Computed values

Ba5 Nb1 O15 Ta3 in P3m1 by r2SCAN meta-GGA -> formation energy -3.3 eV/atom